Computed values

When an O atom (bonded to 1 Ga and 2 Zn; 1.95 Å from the defect) at an O vacancy holding two H (charge +2; as one H on metal and a hydroxyl; the missing O was bonded to 1 In and 3 Zn; nearest metals Zn at 1.9 Å, Zn at 2.0 Å, Zn at 2.4 Å, In at 2.6 Å and Ga at 3.1 Å) in amorphous In-Ga-Zn oxide (In:Ga:Zn = 1:1:4) is calculated with r²SCAN (remark: such values missed their lab check; a learned potential made the glass), the ¹⁷O quadrupolar coupling constant C_Q is -3.57 MHz and the EFG asymmetry parameter η is 0.55.

When an O atom (bonded to 1 Ga and 3 Zn; 3.51 Å from the defect) at an O vacancy holding one H (charge -1; as H on metal; the missing O was bonded to 2 Ga and 1 Zn; nearest metals Ga at 1.9 Å, Zn at 1.9 Å, Ga at 2.4 Å, Zn at 3.2 Å and Ga at 3.3 Å) in Ga-Zn-O in the amorphous phase (Ga:Zn at. ratio 1:1) is calculated with r²SCAN (remark: such values missed their lab check; a learned potential made the glass; metals trap two of the electrons, and in HSE06 such forms are almost never as stable as charge +1), the ¹⁷O quadrupolar coupling constant C_Q is -2.07 MHz and the EFG asymmetry parameter η is 0.87.

We ran r²SCAN on an O atom (bonded to 1 In and 2 Ga; 3.11 Å from the defect) at an O vacancy (charge 0; the missing O was bonded to 2 In, 1 Ga and 1 Zn; nearest metals Ga at 1.5 Å, Zn at 2.2 Å, In at 2.3 Å, In at 2.8 Å and Ga at 3.3 Å) in amorphous InGaZnO4 (cooled at 270 K/ps) (remark: such values missed their lab check; a learned potential made the glass) and found that its ¹⁷O quadrupolar coupling constant C_Q is 4.70 MHz and its EFG asymmetry parameter η is 0.87.

We ran HSE06 on r2SCAN geometries on an O atom (bonded to 3 In and 1 Ga; to 2 In and 1 Ga without the defect; 2.86 Å from the defect) at interstitial H (charge -1; as H on metal; nearest metals In at 1.8 Å, In at 2.0 Å, Ga at 2.8 Å, Zn at 3.3 Å and Zn at 3.4 Å) in amorphous InGaZnO_x (In/Ga/Zn molar ratio 4/2/3) (remark: such values missed their lab check; a learned potential made the glass; usually not the lowest form at this charge; includes a lasting rearrangement of the glass) and found that its ¹⁷O quadrupolar coupling constant C_Q is 3.31 MHz.

When an O atom (bonded to 1 Ga and 2 Zn; 3.21 Å from the defect) at an O vacancy (charge +2; the missing O was bonded to 1 Ga and 2 Zn; nearest metals Zn at 2.5 Å, Zn at 2.5 Å, Ga at 2.9 Å, Ga at 3.1 Å and Ga at 3.4 Å) in amorphous Ga-Zn oxide (Ga:Zn = 1:2) is calculated with HSE06 on r2SCAN geometries (remark: such values missed their lab check; a learned potential made the glass; includes a lasting rearrangement of the glass), the ¹⁷O quadrupolar coupling constant C_Q is -4.92 MHz.

We ran LAK on r2SCAN geometries on an O atom (bonded to 3 Ga; 3.50 Å from the defect) at an O vacancy holding two H (charge 0; as two H on metals; the missing O was bonded to 4 Ga; nearest metals Ga at 1.8 Å, Ga at 2.1 Å, Ga at 2.2 Å, Ga at 2.3 Å and Ga at 3.2 Å) in Ga2O3 in the amorphous state (remark: such values missed their lab check; a learned potential made the glass) and found that its ¹⁷O quadrupolar coupling constant C_Q is 3.30 MHz.

When an O atom (bonded to 2 In and 2 Ga; 3.06 Å from the defect) at an O vacancy (charge 0; the missing O was bonded to 2 In and 1 Ga; nearest metals Ga at 1.6 Å, In at 2.2 Å, In at 2.6 Å, Ga at 3.0 Å and In at 3.6 Å) in In-Ga-O in the amorphous phase (In:Ga at. ratio 3:1) is calculated with r²SCAN (remark: such values missed their lab check; a learned potential made the glass), the ¹⁷O quadrupolar coupling constant C_Q is -2.60 MHz and the EFG asymmetry parameter η is 0.47.

We ran HSE06 on r2SCAN geometries on an O atom (bonded to 3 In and 1 Ga; 3.02 Å from the defect) at an O vacancy (charge 0; the missing O was bonded to 1 In, 1 Ga and 1 Zn; nearest metals Ga at 1.6 Å, Zn at 1.6 Å, In at 2.0 Å, In at 3.5 Å and Ga at 3.6 Å) in amorphous In-Ga-Zn oxide (In:Ga:Zn = 2:1:2) (remark: such values missed their lab check; a learned potential made the glass) and found that its ¹⁷O quadrupolar coupling constant C_Q is 2.36 MHz.